Calculated properties

hexagonal Nd$_3$WO$_9$B in P6$_3$, No. 173; DFT-r2SCAN; highest phonon frequency ω$_{max}$: 1349 cm^-1; zone-center wavenumber ν$_{LO}$ of the highest longitudinal mode: 1349 cm^-1; average phonon wavenumber: 401 cm^-1; Θ$_D$ from the first moment of the phonon DOS: 770 K; width of the widest forbidden frequency range between phonon bands: 319 cm^-1; zero-point vibrational energy: 74.6 meV atom⁻¹
NbAu2 in P6/mmm; DFT-r2SCAN; highest phonon frequency ω$_{max}$: 189 cm^-1; average phonon wavenumber: 127 cm^-1; Θ$_D$ from the first moment of the phonon DOS: 244 K; width of the widest forbidden frequency range between phonon bands: 0 cm^-1; zero-point vibrational energy: 23.6 meV atom⁻¹; specific isochoric heat capacity c$_v$ at T = 298 K: 0.148 J/g·K
cubic intermetallic CaMgIn$_2$ in Fm$\bar{3}$m, No. 225; DFT-r2SCAN (remark: may be too low, without LO-TO splitting); highest phonon frequency ω$_{max}$: 205 cm^-1
tetragonal ZnNi$_2$F$_6$ (zinc nickel fluoride) in P4$_2$/mnm, No. 136; r2SCAN+U; highest phonon frequency ω$_{max}$: 535 cm^-1; zone-center wavenumber ν$_{LO}$ of the highest longitudinal mode: 532 cm^-1; average phonon wavenumber: 280 cm^-1; Θ$_D$ from the first moment of the phonon DOS: 537 K; width of the widest forbidden frequency range between phonon bands: 0 cm^-1; zero-point vibrational energy: 52.1 meV atom⁻¹
B19 RhMo; DFT-r2SCAN; highest phonon frequency ω$_{max}$: 254 cm^-1; average phonon wavenumber: 176 cm^-1; Θ$_D$ from the first moment of the phonon DOS: 337 K; width of the widest forbidden frequency range between phonon bands: 0 cm^-1; zero-point vibrational energy: 32.7 meV atom⁻¹; specific isochoric heat capacity c$_v$ at T = 298 K: 0.236 J/g·K
rhombohedral Sr$_3$PtO$_6$ (strontium platinum oxide) in R$\bar{3}$, No. 148; DFT-r2SCAN (remark: may be too low, without LO-TO splitting); highest phonon frequency ω$_{max}$: 649 cm^-1
triclinic Sn$_2$GeF$_6$ in P$\bar{1}$, No. 2; DFT-r2SCAN; highest phonon frequency ω$_{max}$: 555 cm^-1; zone-center wavenumber ν$_{LO}$ of the highest longitudinal mode: 555 cm^-1; average phonon wavenumber: 202 cm^-1; Θ$_D$ from the first moment of the phonon DOS: 388 K; width of the widest forbidden frequency range between phonon bands: 41 cm^-1; zero-point vibrational energy: 37.6 meV atom⁻¹
rhombohedral MgAl$_2$Se$_4$ (magnesium aluminum selenide) in R$\bar{3}$m, No. 166; r2SCAN+rVV10; highest phonon frequency ω$_{max}$: 481 cm^-1; average phonon wavenumber: 203 cm^-1; Θ$_D$ from the first moment of the phonon DOS: 390 K; width of the widest forbidden frequency range between phonon bands: 47 cm^-1; zero-point vibrational energy: 37.8 meV atom⁻¹; specific isochoric heat capacity c$_v$ at T = 298 K: 0.402 J/g·K
Ba7Ag(BO3)6 in P-1; DFT-r2SCAN (remark: may be too low, without LO-TO splitting); highest phonon frequency ω$_{max}$: 1338 cm^-1
MnSbF4 in I41/amd; r2SCAN+U (remark: has imaginary modes; may be too low, without LO-TO splitting); highest phonon frequency ω$_{max}$: 467 cm^-1
NaCrSeS in R3m; DFT-r2SCAN; highest phonon frequency ω$_{max}$: 337 cm^-1; zone-center wavenumber ν$_{LO}$ of the highest longitudinal mode: 331 cm^-1; average phonon wavenumber: 195 cm^-1; Θ$_D$ from the first moment of the phonon DOS: 374 K; width of the widest forbidden frequency range between phonon bands: 0 cm^-1; zero-point vibrational energy: 36.3 meV atom⁻¹
o-lithium manganese(III) oxide; r2SCAN+U; highest phonon frequency ω$_{max}$: 729 cm^-1; zone-center wavenumber ν$_{LO}$ of the highest longitudinal mode: 729 cm^-1; average phonon wavenumber: 363 cm^-1; Θ$_D$ from the first moment of the phonon DOS: 697 K; width of the widest forbidden frequency range between phonon bands: 0 cm^-1; zero-point vibrational energy: 67.6 meV atom⁻¹
monoclinic VP$_2$O$_7$ in C2/c, No. 15; r2SCAN+U; highest phonon frequency ω$_{max}$: 1365 cm^-1; zone-center wavenumber ν$_{LO}$ of the highest longitudinal mode: 1356 cm^-1; average phonon wavenumber: 536 cm^-1; Θ$_D$ from the first moment of the phonon DOS: 1027 K; width of the widest forbidden frequency range between phonon bands: 75 cm^-1; zero-point vibrational energy: 99.6 meV atom⁻¹
monoclinic FeSnP$_2$O$_8$ in P2$_1$/m, No. 11; r2SCAN+U; highest phonon frequency ω$_{max}$: 1275 cm^-1; zone-center wavenumber ν$_{LO}$ of the highest longitudinal mode: 1273 cm^-1; average phonon wavenumber: 485 cm^-1; Θ$_D$ from the first moment of the phonon DOS: 931 K; width of the widest forbidden frequency range between phonon bands: 196 cm^-1; zero-point vibrational energy: 90.3 meV atom⁻¹
cubic FrY$_3$F$_{10}$ (francium yttrium fluoride) in Fm$\bar{3}$m, No. 225; DFT-r2SCAN; highest phonon frequency ω$_{max}$: 514 cm^-1; zone-center wavenumber ν$_{LO}$ of the highest longitudinal mode: 514 cm^-1; average phonon wavenumber: 244 cm^-1; Θ$_D$ from the first moment of the phonon DOS: 469 K; width of the widest forbidden frequency range between phonon bands: 41 cm^-1; zero-point vibrational energy: 45.5 meV atom⁻¹
orthorhombic intermetallic MnPt$_5$ in Cmmm, No. 65; DFT-r2SCAN; highest phonon frequency ω$_{max}$: 223 cm^-1; average phonon wavenumber: 133 cm^-1; Θ$_D$ from the first moment of the phonon DOS: 255 K; width of the widest forbidden frequency range between phonon bands: 0 cm^-1; zero-point vibrational energy: 24.7 meV atom⁻¹; specific isochoric heat capacity c$_v$ at T = 298 K: 0.140 J/g·K
tetragonal carbon dioxide in P4$_2$/mnm, No. 136; r2SCAN+rVV10; highest phonon frequency ω$_{max}$: 2431 cm^-1; zone-center wavenumber ν$_{LO}$ of the highest longitudinal mode: 2431 cm^-1; average phonon wavenumber: 621 cm^-1; Θ$_D$ from the first moment of the phonon DOS: 1191 K; width of the widest forbidden frequency range between phonon bands: 1003 cm^-1; zero-point vibrational energy: 115.5 meV atom⁻¹; vs lab value: CO2 (solid, Pa-3): Debye temperature = 140 K (calorimetric, from low-temperature heat capacity)
aragonite-type neodymium orthoborate; DFT-r2SCAN; highest phonon frequency ω$_{max}$: 1412 cm^-1; zone-center wavenumber ν$_{LO}$ of the highest longitudinal mode: 1412 cm^-1; average phonon wavenumber: 498 cm^-1; Θ$_D$ from the first moment of the phonon DOS: 955 K; width of the widest forbidden frequency range between phonon bands: 293 cm^-1; zero-point vibrational energy: 92.6 meV atom⁻¹
tetragonal CrGeWO$_6$ in P4$_2$nm, No. 102; r2SCAN+U; highest phonon frequency ω$_{max}$: 843 cm^-1; average phonon wavenumber: 425 cm^-1; Θ$_D$ from the first moment of the phonon DOS: 815 K; width of the widest forbidden frequency range between phonon bands: 16 cm^-1; zero-point vibrational energy: 79.0 meV atom⁻¹; specific isochoric heat capacity c$_v$ at T = 298 K: 0.390 J/g·K
orthorhombic AuYGeS$_3$ in Pnma, No. 62; DFT-r2SCAN; highest phonon frequency ω$_{max}$: 380 cm^-1; zone-center wavenumber ν$_{LO}$ of the highest longitudinal mode: 380 cm^-1; average phonon wavenumber: 170 cm^-1; Θ$_D$ from the first moment of the phonon DOS: 327 K; width of the widest forbidden frequency range between phonon bands: 24 cm^-1; zero-point vibrational energy: 31.7 meV atom⁻¹
orthorhombic BaSnS$_3$ (barium tin sulfide) in Pnma, No. 62; r2SCAN+rVV10; highest phonon frequency ω$_{max}$: 340 cm^-1; zone-center wavenumber ν$_{LO}$ of the highest longitudinal mode: 340 cm^-1; average phonon wavenumber: 180 cm^-1; Θ$_D$ from the first moment of the phonon DOS: 345 K; width of the widest forbidden frequency range between phonon bands: 16 cm^-1; zero-point vibrational energy: 33.4 meV atom⁻¹
monoclinic RbC$_2$O$_2$ in C2/m, No. 12; DFT-r2SCAN; highest phonon frequency ω$_{max}$: 1799 cm^-1; average phonon wavenumber: 553 cm^-1; Θ$_D$ from the first moment of the phonon DOS: 1060 K; width of the widest forbidden frequency range between phonon bands: 411 cm^-1; zero-point vibrational energy: 102.8 meV atom⁻¹; specific isochoric heat capacity c$_v$ at T = 298 K: 0.560 J/g·K
monoclinic bismuth manganite in C2/c, No. 15; r2SCAN+U; highest phonon frequency ω$_{max}$: 607 cm^-1; zone-center wavenumber ν$_{LO}$ of the highest longitudinal mode: 607 cm^-1; average phonon wavenumber: 299 cm^-1; Θ$_D$ from the first moment of the phonon DOS: 573 K; width of the widest forbidden frequency range between phonon bands: 0 cm^-1; zero-point vibrational energy: 55.6 meV atom⁻¹
gadolinium aluminate perovskite in Pnma, No. 62; DFT-r2SCAN; highest phonon frequency ω$_{max}$: 747 cm^-1; average phonon wavenumber: 390 cm^-1; Θ$_D$ from the first moment of the phonon DOS: 748 K; width of the widest forbidden frequency range between phonon bands: 24 cm^-1; zero-point vibrational energy: 72.5 meV atom⁻¹; specific isochoric heat capacity c$_v$ at T = 298 K: 0.394 J/g·K
chalcopyrite beryllium silicon nitride in I$\bar{4}$2d, No. 122; DFT-r2SCAN; highest phonon frequency ω$_{max}$: 1101 cm^-1; zone-center wavenumber ν$_{LO}$ of the highest longitudinal mode: 1101 cm^-1; average phonon wavenumber: 635 cm^-1; Θ$_D$ from the first moment of the phonon DOS: 1218 K; width of the widest forbidden frequency range between phonon bands: 0 cm^-1; zero-point vibrational energy: 118.1 meV atom⁻¹
monoclinic CeBr$_3$Cl in C2/m, No. 12; r2SCAN+rVV10; highest phonon frequency ω$_{max}$: 269 cm^-1; zone-center wavenumber ν$_{LO}$ of the highest longitudinal mode: 269 cm^-1
tetragonal Tl$_2$HgSnSe$_4$ (thallium mercury tin selenide) in I$\bar{4}$2m, No. 121; r2SCAN+rVV10; highest phonon frequency ω$_{max}$: 248 cm^-1; zone-center wavenumber ν$_{LO}$ of the highest longitudinal mode: 248 cm^-1; average phonon wavenumber: 96 cm^-1; Θ$_D$ from the first moment of the phonon DOS: 184 K; width of the widest forbidden frequency range between phonon bands: 30 cm^-1; zero-point vibrational energy: 17.8 meV atom⁻¹
orthorhombic K$_2$PdAs$_2$ (potassium palladium arsenide) in Cmcm, No. 63; r2SCAN+rVV10; highest phonon frequency ω$_{max}$: 291 cm^-1; zone-center wavenumber ν$_{LO}$ of the highest longitudinal mode: 291 cm^-1; average phonon wavenumber: 125 cm^-1; Θ$_D$ from the first moment of the phonon DOS: 239 K; width of the widest forbidden frequency range between phonon bands: 50 cm^-1; zero-point vibrational energy: 23.2 meV atom⁻¹
tetragonal Zn$_2$TeS in P$\bar{4}$m2, No. 115; DFT-r2SCAN; highest phonon frequency ω$_{max}$: 298 cm^-1; zone-center wavenumber ν$_{LO}$ of the highest longitudinal mode: 295 cm^-1; average phonon wavenumber: 163 cm^-1; Θ$_D$ from the first moment of the phonon DOS: 312 K; width of the widest forbidden frequency range between phonon bands: 36 cm^-1; zero-point vibrational energy: 30.3 meV atom⁻¹
tetragonal Al$_2$SbP in P$\bar{4}$m2, No. 115; r2SCAN+rVV10; highest phonon frequency ω$_{max}$: 426 cm^-1; zone-center wavenumber ν$_{LO}$ of the highest longitudinal mode: 426 cm^-1; average phonon wavenumber: 248 cm^-1; Θ$_D$ from the first moment of the phonon DOS: 475 K; width of the widest forbidden frequency range between phonon bands: 49 cm^-1; zero-point vibrational energy: 46.1 meV atom⁻¹
C7H7ClCoN2O4 in C2/c; r2SCAN+rVV10; highest phonon frequency ω$_{max}$: 3274 cm^-1; zone-center wavenumber ν$_{LO}$ of the highest longitudinal mode: 3274 cm^-1; average phonon wavenumber: 1004 cm^-1; Θ$_D$ from the first moment of the phonon DOS: 1926 K; width of the widest forbidden frequency range between phonon bands: 1340 cm^-1; zero-point vibrational energy: 186.8 meV atom⁻¹
tetragonal CFTS in P$\bar{4}$2m, No. 111; DFT-r2SCAN (remark: may be too low, without LO-TO splitting); highest phonon frequency ω$_{max}$: 355 cm^-1